First-principles data

formula & functional & remark & standard deviation among samples of the activation energy of the defect diffusivity D, charge +2, 100 to 400 °C [eV] \\
\hline
O vacancy in amorphous In–Ga–O with a cation ratio In:Ga of 1:1 & HSE06 + transition-state theory with r²SCAN prefactors & a learned potential made the glass; not checked against measurements & 0.26 \\